Simulation summary

amorphous SiO2 with 4.1 OH per nm², reaction O-SiHMe2* + H2O → O-SiMe2(OH)* + H2 (co-reactant's ligand exchange; following O-H* + SiH2Me2 → O-SiHMe2* + H2; the grafted Si is bonded to one O of the surface), 1.45 nm² cell; r2SCAN+rVV10 (remark: one patch of a glass that a learned potential made); QTAIM (Bader) charge of the reacting Si atom at the transition state: 3.07 e